{"compound": "ZnSiO3", "space_group": "C2/m", "method": "MACE-MPA-0 (machine-learned potential)", "heat of formation [eV/atom]": -2.18, "expt.": "ZnSiO3 (orthorhombic, Pbca): formation enthalpy -1232 kJ/mol"}
{"compound": "Al3PAs2", "space_group": "Imm2", "system": "-1% uniaxial strain along [010]", "method": "HSE06@PBE", "calculated smallest valence-to-conduction band gap at the same k-point [eV]": 2.287}
{"compound": "tin silicide (SnSi7)", "space_group": "I-42m", "system": "keeping the GeSi7 lattice", "method": "DFT (PBE)", "calculated smallest valence-to-conduction band gap at the same k-point [eV]": 0.516}
{"compound": "yttrium niobium oxide (YNbO4)", "space_group": "P-4m2", "method": "revPBE", "directionally averaged hole effective mass (harmonic mean) [m0]": 1.513}
{"compound": "magnesium lanthanum oxide (MgLa2O4)", "space_group": "I4/mmm", "system": "+2.4% [110] uniaxial strain, lateral dimensions fixed", "method": "DFT (PBE)", "average distance from each atom to its closest neighbor [Å]": 2.156, "d_min(La–first shell) [Å]": 2.312, "longest La–neighbour distance in the first coordination sphere [Å]": 2.891}
{"compound": "cadmium mercury telluride (CdHgTe2)", "space_group": "P4/mmm", "method": "r2SCAN meta-GGA", "volume per atom [A^3/atom]": 28.2}
{"compound": "zirconium sulfide (ZrS2)", "space_group": "P42/nmc", "method": "r2SCAN meta-GGA", "volume per atom [A^3/atom]": 20.8}
{"compound": "vacancy-ordered double perovskite Rb2WCl6", "method": "DFT (PBEsol)", "bulk modulus K [GPa]": 14}
{"compound": "ZnCoF4", "space_group": "Cmmm", "method": "PET-OMat-S (machine-learned potential)", "Hill shear modulus [GPa]": 33.97, "VRH-averaged elastic modulus E [GPa]": 91.35}
{"compound": "CaCO3", "space_group": "Pnma", "system": "keeping the PbCO3 lattice", "method": "DFT (PBEsol)", "average distance from each atom to its closest neighbor [Å]": 1.527, "average Ca-site bond length (12 nearest neighbors) [Å]": 2.790}
{"compound": "lead gallium niobium oxide (Pb2GaNbO6)", "space_group": "P4/mmm", "method": "DFT (PBEsol)", "a-axis lattice constant [Å]": 3.972, "c-axis lattice parameter [Å]": 7.936, "crystal density [g/cm^3]": 8.926, "average distance from each atom to its closest neighbor [Å]": 2.109, "d_min(O–first shell) [Å]": 1.965, "longest O–neighbour distance in the first coordination sphere [Å]": 2.003}
{"compound": "CaB2PtO6", "space_group": "R-3", "system": "+0.5% equibiaxial strain in (10-10)", "method": "DFT (PBE)", "c-axis lattice parameter [Å]": 16.30, "crystal density [g/cm^3]": 5.304, "average distance from each atom to its closest neighbor [Å]": 1.552, "d_min(Ca–first shell) [Å]": 2.387, "longest Ca–neighbour distance in the first coordination sphere [Å]": 2.394, "(10-10) out-of-plane strain [%]": -0.385}
{"compound": "zinc blende TiC", "method": "MACE-MPA-0 (machine-learned potential)", "heat of formation [eV/atom]": -0.21, "expt.": "TiC (Fm-3m): formation enthalpy -184.1 kJ/mol (298.15 K, oxygen bomb calorimetry)"}
{"compound": "magnesium zinc oxide (MgZnO2)", "space_group": "P3m1", "system": "ordered, space group P3m1, 50% unlike pairs", "method": "MACE-MPA-0 (machine-learned potential)", "volume per atom [A^3/atom]": 12.3}
{"compound": "Ge-III", "method": "DFT (PBE)", "longitudinal wave speed cL in a polycrystal [km/s]": 4.409, "transverse elastic wave velocity in the polycrystal [km/s]": 2.759, "Debye temperature (elastic) [K]": 324.7, "expt.": "Ge (Fd-3m): longitudinal speed of sound 5.41 km/s, Debye temperature 375 K (0 K, from elastic constants); Ge (cubic, Fd-3m): transverse speed of sound 3.2 km/s"}
{"compound": "Mg2CdZn2Te5", "space_group": "Imm2", "method": "MACE-MPA-0 (machine-learned potential)", "Hill shear modulus [GPa]": 14.80, "VRH-averaged elastic modulus E [GPa]": 39.37, "Poisson's ratio (Voigt–Reuss–Hill average)": 0.330, "longitudinal wave speed cL in a polycrystal [km/s]": 3.532, "transverse elastic wave velocity in the polycrystal [km/s]": 1.779, "Debye temperature (elastic) [K]": 185.1}